Computed values

intermetallic YFe₆Ga₆ [Immm, orthorhombic], neutral Ga vacancy (V_{Ga}) (site 3 of 3), periodic cell with 26 atoms; HSEsol; density of states within about 0.4 eV of the Fermi energy: 0.387 states/eV per atom; DOS spin polarization near E_F: -14.66 %; net spin magnetization integrated over the cell: 30.9 μB; max. atomic spin moment m_s: 2.913 μB
AlGe13C2 [Cm], close pair; r2SCAN meta-GGA; density of states within about 0.4 eV of the Fermi energy: 0.131 states/eV per atom; pair interaction energy (negative = attractive): 0.875 eV
Sr2Pt4AlSi3 [P-4m2]; mBEEF; density of states within about 0.4 eV of the Fermi energy: 0.504 states/eV per atom
lead dioxide [Pnma, orthorhombic], Cd on the Pb site (Cd_{Pb}), dopant: Cd, 12.5%; OFR2; density of states within about 0.4 eV of the Fermi energy: 0.820 states/eV per atom
intermetallic Ti₂Rh [I4/mmm, tetragonal], Sb on the Ti site (Sb_{Ti}), 1/18 substitution; DFT (PBEsol); density of states within about 0.4 eV of the Fermi energy: 0.659 states/eV per atom
Ti6RuCu5 [P4mm], neutral Cu vacancy (site 3 of 5), 48-atom cell; r2SCAN meta-GGA; density of states within about 0.4 eV of the Fermi energy: 0.686 states/eV per atom
ZrTaSe4 [P-3m1], Bi substituting for Se (next to 3 Ta), 1 in 16; rVV10; density of states within about 0.4 eV of the Fermi energy: 0.404 states/eV per atom
intermetallic Ti₂Sn [Cmcm, orthorhombic], In on the Sn site (In_{Sn}), 1/12 substitution; HSE06 hybrid DFT (remark: doubtful: it relaxed to a cell whose proportions differ from the given one's by over 8%); density of states within about 0.4 eV of the Fermi energy: 0.701 states/eV per atom
intermetallic Ti₃CuGa₃ [C2/m, monoclinic]; r2SCAN meta-GGA; density of states within about 0.4 eV of the Fermi energy: 0.662 states/eV per atom
ZrCl, sheet; HSE06 hybrid DFT; density of states within about 0.4 eV of the Fermi energy: 0.391 states/eV per atom
Ag2Cu4O7F [P1], middle pair; HSE06 hybrid DFT; density of states within about 0.4 eV of the Fermi energy: 0.225 states/eV per atom
Pt₅Se₆Te₄ [P1̄, triclinic], As on the Se site (As_{Se}) (site 2 of 3), 1/12 substitution; DFT-LDA; density of states within about 0.4 eV of the Fermi energy: 0.346 states/eV per atom
1T-hafnium ditelluride [P3̄m1, trigonal]; HSE06+D3(BJ); density of states within about 0.4 eV of the Fermi energy: 0.128 states/eV per atom
orthorhombic platinum silicide [Pnma, orthorhombic], Fe on the Pt site (Fe_{Pt}), 1/16 substitution; DFT (PBEsol); density of states within about 0.4 eV of the Fermi energy: 0.256 states/eV per atom
intermetallic RuCuAl₃ [I4mm, tetragonal], neutral Ru-on-Cu antisite (Ru_{Cu}), periodic cell with 25 atoms; r2SCAN meta-GGA; density of states within about 0.4 eV of the Fermi energy: 0.209 states/eV per atom
intermetallic Fe₅Rh₃ [Im3̄m, cubic]; TM; density of states within about 0.4 eV of the Fermi energy: 0.680 states/eV per atom; DOS spin polarization near E_F: -57.78 %; max. atomic spin moment m_s: 3.065 μB